Crystal & Space group & Method & Result \\
\hline
Sn$_4$AuRb$_3$ & No. 59 & DFT (r2SCAN) & valence-band separation E$_{v1}$ − E$_{v2}$ 0.00 eV \\
Pt$_2$Pd$_5$Fe$_4$ & No. 12 & DFT (r2SCAN) & DOS(E$_F$) (with SOC) 0.61 per eV per atom \\
Bi$_2$Pd$_3$ & No. 72 & DFT (r2SCAN) & electronic density of states at the Fermi level N(E$_F$) 0.35 per eV per atom \\
KV$_2$O$_{13}$I$_3$ & No. 46 & DFT (r2SCAN) & n(K 3p) per atom summed over filled states 6.0; VBM-referenced center of mass of the occupied K 3p partial DOS -11.27 eV; n(V 3d) per atom summed over filled states 2.9; VBM-referenced center of mass of the occupied V 3d partial DOS -3.50 eV; n(I 5p) per atom summed over filled states 2.2; VBM-referenced center of mass of the occupied I 5p partial DOS -5.09 eV \\
Cu$_{16}$Mg$_6$Si$_7$ & No. 225 & DFT (r2SCAN) & reflectivity for light of wavelength 450 nm 55 %; reflectivity for light of wavelength 550 nm 62 %; reflectivity for light of wavelength 633 nm 57 %; reflectivity for light of wavelength 650 nm 55 % \\
Mg$_2$Sc$_3$ & No. 166 & DFT (r2SCAN) & μ$_{0M}$ 0.083 T; spin polarization ratio at the Fermi level -20 % \\
nickel formate dihydrate & No. 14 & hybrid DFT (HSE06) & largest magnitude of the magnetisation integrated over one Ni-centred atomic sphere 1.74 μ_B \\
Zr3MnRh2 & P4/mmm & DFT (r2SCAN) & closest Zr–Rh contact distance 2.80 Å; closest Zr–Mn contact distance 2.90 Å \\